DFT results

[r2SCAN] amorphous In-Ga-Zn oxide (In:Ga:Zn = 1:4:1), Ga atom (bonded to 4 O; 3.91 Å from the defect) at an O vacancy (charge 0; the missing O was bonded to 1 In and 2 Ga; nearest metals In at 1.2 Å, Ga at 1.6 Å, Ga at 3.2 Å, Ga at 3.3 Å and Ga at 3.4 Å) (remark: such values missed their lab check; a learned potential made the glass; includes a lasting rearrangement of the glass): quadrupole coupling C_Q of ⁷¹Ga = -18.5 MHz, field-gradient asymmetry η = 0.10
[r2SCAN] amorphous In-Ga oxide (In:Ga = 1:1), Ga atom (bonded to 4 O; to 5 O without the defect; 3.31 Å from the defect) at an O vacancy with one H 2.1 Å away (charge -1; as H on metal; the missing O was bonded to 3 Ga; the metals nearest to the vacant site are Ga at 1.7 Å, In at 1.7 Å, Ga at 2.7 Å, Ga at 3.3 Å and Ga at 3.4 Å) (remark: such values missed their lab check; a learned potential made the glass; metals trap two of the electrons, and in HSE06 such forms are almost never as stable as charge +1; includes a lasting rearrangement of the glass): quadrupole coupling C_Q of ⁷¹Ga = 11.4 MHz, field-gradient asymmetry η = 0.61
[LAK on r²SCAN geometries] amorphous ternary oxide containing gallium and zinc in a mole ratio of 1 to 1, Ga atom (bonded to 4 O at 1.83 to 1.92 Å) (the lower in coupling of 2 such), quenched, defect-free, sample ID 5 (remark: such values missed their lab check; a learned potential made the glass): quadrupole coupling C_Q of ⁷¹Ga = 12.9 MHz
[r²SCAN with semicore states] amorphous Ga-Zn oxide (Ga:Zn = 5:1), Ga atom (bonded to 5 O at 1.88 to 1.98 Å), defect-free, quenched sample 3 (remark: such values missed their lab check; a learned potential made the glass): quadrupole coupling C_Q of ⁷¹Ga = 27.1 MHz
[LAK on r²SCAN geometries] amorphous In-Ga-Zn-O (In:Ga:Zn = 2:3:1), Ga atom (bonded to 5 O; 3.95 Å from the defect) at an O vacancy (charge 0; the missing O was bonded to 1 In, 1 Ga and 1 Zn; nearest metals In at 1.8 Å, Ga at 2.0 Å, Zn at 2.2 Å, In at 3.3 Å and In at 3.5 Å) (remark: such values missed their lab check; a learned potential made the glass; includes a lasting rearrangement of the glass; the sign means little, as η is near 1): quadrupole coupling C_Q of ⁷¹Ga = -13.8 MHz
[LAK on r²SCAN geometries] amorphous ternary oxide containing indium and gallium in a mole ratio of 1 to 2, Ga atom (bonded to 4 O at 1.80 to 1.88 Å), quenched, defect-free, sample ID 8 (remark: such values missed their lab check; a learned potential made the glass): quadrupole coupling C_Q of ⁷¹Ga = 21.9 MHz
[r²SCAN with semicore states] amorphous ternary oxide containing indium and gallium in a mole ratio of 1 to 5, Ga atom (bonded to 4 O at 1.83 to 1.92 Å), quenched, defect-free, sample ID 4 (remark: such values missed their lab check; a learned potential made the glass): quadrupole coupling C_Q of ⁷¹Ga = 30.3 MHz
[LAK on r²SCAN geometries] amorphous In-Ga-Zn-O (In:Ga:Zn = 1:2:1), Ga atom (bonded to 4 O at 1.81 to 1.89 Å), quenched, defect-free, sample ID 7 (remark: such values missed their lab check; a learned potential made the glass): quadrupole coupling C_Q of ⁷¹Ga = 19.5 MHz
[HSE06 on r²SCAN geometries] amorphous ternary oxide containing indium and gallium in a mole ratio of 2 to 1, Ga atom (bonded to 5 O; 2.54 Å from the defect) at interstitial H (charge -1; as a hydroxyl; nearest metals Ga at 2.5 Å, In at 2.6 Å, In at 2.7 Å, Ga at 2.8 Å and In at 3.5 Å) (remark: such values missed their lab check; a learned potential made the glass; it may ionize in a larger cell; metals trap two of the electrons, and in HSE06 such forms are almost never as stable as charge +1): quadrupole coupling C_Q of ⁷¹Ga = -12.8 MHz
[r²SCAN with semicore states] amorphous In-Ga-Zn-O (In:Ga:Zn = 3:1:1), Ga atom (bonded to 5 O at 1.87 to 2.05 Å), quenched, defect-free, sample ID 7 (remark: such values missed their lab check; a learned potential made the glass): quadrupole coupling C_Q of ⁷¹Ga = 16.5 MHz
[r2SCAN] amorphous ternary oxide containing indium and gallium in a mole ratio of 3 to 1, Ga atom (bonded to 5 O; to 4 O without the defect; 3.59 Å from the defect) at an O vacancy with one H 3.7 Å away (charge -1; as H on metal; the missing O was bonded to 2 In and 1 Ga; the metals nearest to the vacant site are In at 2.0 Å, In at 2.0 Å, In at 3.4 Å, In at 3.4 Å and In at 3.5 Å) (remark: such values missed their lab check; a learned potential made the glass; metals trap two of the electrons, and in HSE06 such forms are almost never as stable as charge +1): quadrupole coupling C_Q of ⁷¹Ga = -5.4 MHz, field-gradient asymmetry η = 0.60
[HSE06 on r²SCAN geometries] non-crystalline Ga2O3, Ga atom (bonded to 5 O; 2.79 Å from the defect) at interstitial H (charge +1; as a hydroxyl; nearest metals Ga at 2.4 Å, Ga at 2.5 Å, Ga at 2.8 Å, Ga at 3.0 Å and Ga at 3.1 Å) (remark: such values missed their lab check; a learned potential made the glass; includes a lasting rearrangement of the glass): quadrupole coupling C_Q of ⁷¹Ga = -16.9 MHz
[r2SCAN] amorphous ternary oxide containing gallium and zinc in a mole ratio of 2 to 1, Ga atom (bonded to 4 O; 3.23 Å from the defect) at interstitial H (charge -1; as H on metal; nearest metals Ga at 1.6 Å, Ga at 2.5 Å, Zn at 2.6 Å, Ga at 2.9 Å and Ga at 3.1 Å) (remark: such values missed their lab check; a learned potential made the glass; usually not the lowest form at this charge): quadrupole coupling C_Q of ⁷¹Ga = 10.7 MHz, field-gradient asymmetry η = 0.59
[LAK on r²SCAN geometries] amorphous In-Ga-Zn-O (In:Ga:Zn = 1:1:2), Ga atom (bonded to 4 O; 3.06 Å from the defect) at interstitial H (charge +1; as a hydroxyl; nearest metals Ga at 2.5 Å, In at 2.7 Å, Zn at 2.7 Å, Zn at 2.7 Å and Zn at 2.9 Å) (remark: such values missed their lab check; a learned potential made the glass): quadrupole coupling C_Q of ⁷¹Ga = 26.5 MHz
[LAK on r²SCAN geometries] amorphous In-Ga-Zn-O (In:Ga:Zn = 1:3:2), Ga atom (bonded to 4 O; 3.80 Å from the defect) at an O vacancy holding two H (charge +2; as one H on metal and a hydroxyl; the missing O was bonded to 2 Ga and 2 Zn; nearest metals Zn at 1.5 Å, Ga at 1.9 Å, Zn at 2.2 Å, Ga at 2.3 Å and Ga at 3.3 Å) (remark: such values missed their lab check; a learned potential made the glass): quadrupole coupling C_Q of ⁷¹Ga = -18.6 MHz
[r²SCAN with semicore states] amorphous ternary oxide containing gallium and zinc in a mole ratio of 1 to 5, Ga atom (bonded to 4 O at 1.84 to 1.89 Å), quenched, defect-free, sample ID 4 (remark: such values missed their lab check; a learned potential made the glass): quadrupole coupling C_Q of ⁷¹Ga = 12.0 MHz